First-principles data

When fluorite-type VH2 is calculated with PET-OMAD-S (machine-learned potential) (remark: without LO-TO splitting), the maximum zone-center phonon frequency (no LO-TO splitting) is 1391 cm-1. We ran PET-OMAD-S (machine-learned potential) on ZrTe [P-6m2] (remark: without LO-TO splitting) and found that its maximum zone-center phonon frequency (no LO-TO splitting) is 210 cm-1. When antifluorite Na2Se [Fm-3m] is calculated with PBEsol (remark: without LO-TO splitting), the maximum zone-center phonon frequency (no LO-TO splitting) is 179 cm-1. We ran SevenNet-0 (machine-learned potential) on CaZnO2 [I4_1/amd] (remark: without LO-TO splitting) and found that its maximum zone-center phonon frequency (no LO-TO splitting) is 475 cm-1.